Computed values

Compound & Space group & System & Method & Remark & Result \\
\hline
HfIr2In & I4/mmm & - & MS-PBEl & - & electronic density of states near the Fermi level (within about 0.2 eV) 0.219 states/eV per atom; average Fermi velocity 8.902 10⁵ m/s \\
B2 cobalt aluminide & Pm-3m & mercury substitutional on aluminum, site fraction 1/16 & DFT-LDA & - & electronic density of states near the Fermi level (within about 0.4 eV) 0.509 states/eV per atom \\
rhombohedral Ru3CrTa2 & R-3m & - & SevenNet-l3i5 (machine-learned potential) & - & VRH shear modulus G 45.23 GPa; Hill-averaged Young's modulus 127.0 GPa; elastic constant C11 261.6 GPa; elastic constant C12 182.8 GPa; elastic constant C13 192.1 GPa; elastic constant C33 365.1 GPa \\
tetragonal AlCo8 & I4/mmm & - & r²SCAN & - & electronic density of states near the Fermi level (within about 0.2 eV) 0.605 states/eV per atom; spin polarisation near the Fermi level -53.02 %; maximum local spin moment 1.834 Bohr magnetons \\
ZrNb2MoS8 & P3m1 & Bi substituting for Nb (site 1 of 2), 1 in 6 & r²SCAN+rVV10 & doubtful: a missing or small moment may come from starting with too little spin, or none & electronic density of states near the Fermi level (within about 0.4 eV) 0.408 states/eV per atom; total spin magnetic moment of the cell 0.004 Bohr magnetons; maximum local spin moment 0.002 Bohr magnetons \\
trigonal Si5C3 & P3m1 & (11-20) slab, t_film = 4.8 Å & MS-PBEl & - & CBM depth below vacuum 4.48 eV \\
orthorhombic Al3NbTi2 & Cmmm & (010) slab, t_film = 11.9 Å & r²SCAN & - & electronic density of states near the Fermi level (within about 0.2 eV) 0.689 states/eV per atom \\
SiGeC3 & Cm & - & GLLB-SC & - & directionally averaged hole effective mass (harmonic mean) 0.422 m_e \\
NiAs-type scandium monotelluride & P63/mmc & molybdenum substitutional on scandium, site fraction 1/24 & r²SCAN+SOC & - & electronic density of states near the Fermi level (within about 0.4 eV) 0.751 states/eV per atom \\
In2AlGa5As6Sb2 & Pm & close pair & HSE & - & calculated width of the largest electronic gap close to EF 0.261 eV; calculated energy separation between the highest filled and lowest empty states 0.261 eV \\
monoclinic PtHfSi & P21/m & - & r²SCAN+SOC & - & electronic density of states near the Fermi level (within about 0.4 eV) 0.252 states/eV per atom \\
Ti4C3Bi & R-3m & (11-20) surface, 6.3 Å film & r²SCAN & - & average nearest-neighbor distance 2.138 Å; slab thickness between the outermost nuclei 5.708 Å; minimum interatomic distance 1.946 Å \\
orthorhombic tungsten digermanide (WGe2) & Pnma & (001) slab, t_film = 8.5 Å & r²SCAN & - & average nearest-neighbor distance 2.576 Å; slab thickness between the outermost nuclei 6.865 Å; minimum interatomic distance 2.519 Å \\
tetragonal TaRb2SCl5 & I4mm & arsenic substitutional on sulfur, site fraction 1/4 & MACE-MPA-0 (machine-learned potential) & - & energy of substitution 2.27 eV \\
triclinic ZnCd5S2Te4 & P1 & antimony substitutional on tellurium (site 3 of 4), site fraction 1/8 & PET-OMat-S (machine-learned potential) & - & energy of substitution 1.42 eV \\
monoclinic SnSi7C8 & C2 & neutral carbon vacancy (site 3 of 4), 48-atom host supercell & GW (G0W0 from r²SCAN) & doubtful: the run may have ended in a false, metastable or unconverged electronic or spin state & calculated width of the largest electronic gap close to EF 1.200 eV; calculated energy separation between the highest filled and lowest empty states 0.677 eV \\
tetragonal Al3ZnNi4 & P4/mmm & (110) slab, t_film = 6.1 Å & AM05 & - & electronic density of states near the Fermi level (within about 0.2 eV) 0.467 states/eV per atom \\
monoclinic InAl2Cu3Se6 & C2 & - & rVV10 & - & volume per atom 22.7 Å³ per atom \\
rhombohedral CuIr2Sc4Mg & R-3m & - & r²SCAN & - & electronic density of states near the Fermi level (within about 0.4 eV) 0.615 states/eV per atom \\
hexagonal Zn6Au6Ca & P6/mmm & neutral interstitial nitrogen, 39-atom supercell, referenced to the pure elements & GGA-PBEsol & doubtful & defect formation energy 2.11 eV \\
ZrS & P4/nmm & Sc substituting for Zr, 1 in 16 & GGA-PBEsol & - & energy of substitution -0.64 eV \\
V2Al3 & P4/m & In substituting for Al (next to 6 Al and 6 V), 1 in 18 & GGA-PBEsol & - & electronic density of states near the Fermi level (within about 0.4 eV) 0.730 states/eV per atom \\
trigonal Sn2PdPt3La2 & P3m1 & (11-20) slab, t_film = 6.9 Å & AM05 & - & work function φ 3.24 eV \\
CsSrBr3 & R-3 & neutral Br vacancy, 30-atom cell, from the pure elements & GGA-PBEsol & - & defect formation energy 4.13 eV \\
monoclinic Bi2Sb2S3Te3 & P2/m & atomically thin sheet, 2-layer & r²SCAN+D3(BJ) & - & cleavage energy Ecl 0.30 J m-2 \\
trigonal Sn2HfS6 & P-3m1 & arsenic substitutional on sulfur (site 1 of 3), site fraction 1/24 & r²SCAN+rVV10 & doubtful: it includes the strain energy of another functional's geometry & energy of substitution 2.17 eV \\
monoclinic W12V13Ti2 & Cm & large pair separation & r²SCAN & doubtful & defect–defect interaction energy (negative if attractive) -0.176 eV \\
orthorhombic Al2InSc3N6 & Pmmm & mercury substitutional on aluminum, site fraction 1/8 & r²SCAN+D3(BJ)-ATM & doubtful: the moment doesn't fit the electron count, so bands are partly filled on this k-mesh & total spin magnetic moment of the cell 0.584 Bohr magnetons; maximum local spin moment 0.106 Bohr magnetons \\
monoclinic Ni3Pd3Co2 & Cm & copper substitutional on palladium (next to 4 Co, 5 Ni and 3 Pd), site fraction 1/9 & N12 & - & electronic density of states near the Fermi level (within about 0.4 eV) 1.315 states/eV per atom; spin polarisation near the Fermi level -62.36 %; total spin magnetic moment of the cell 17.84 Bohr magnetons; maximum local spin moment 1.739 Bohr magnetons \\
tetragonal AuBa2Te2F2 & P-4m2 & iodine substitutional on tellurium, site fraction 1/8 & optB88-vdW & doubtful: it includes the strain energy of another functional's geometry & energy of substitution -1.49 eV \\
LiBa2AlS4 & P21/m & P substituting for S (site 1 of 3), 1 in 16 & B3PW91 & - & calculated energy separation between the highest filled and lowest empty states 1.867 eV; total spin magnetic moment of the cell 1 Bohr magnetons; maximum local spin moment 0.329 Bohr magnetons \\
Sr2MgIn3Al4 & P-4m2 & Ga substituting for Al (site 1 of 3), 1 in 16 & TM & - & electronic density of states near the Fermi level (within about 0.4 eV) 0.285 states/eV per atom \\